compound & system & method & remark & O 1s binding energy shift with respect to the same atom without the defect [eV] & initial-state term of ΔE$_B$(O 1s) relative to the same atom in the defect-free model [eV] & contribution of final-state screening to the oxygen 1s XPS shift compared with the same atom without the defect [eV] \\
\hline
Al2O3 on GaN(0001) & O atom (bonded to 1 H at 0.97 Å and 2 Al at 1.81 to 1.89 Å; bonded to the added H; 3.1 Å into the amorphous Al2O3 from the interface at the Ga face (0001) of GaN) at an O vacancy with added H (charge +3; 2.7 Å into the amorphous Al2O3 from the interface at the Ga face (0001) of GaN) in a stack & PBEsol ΔSCF on HSE06 geometries & atoms' shifts narrowly missed their lab check; one small model of the interface; the glass has partly ordered; includes a wider rearrangement of the stack; atoms move off their sites; the passivant doesn't stay bonded at the defect & 3.63 & 3.34 & 0.29 \\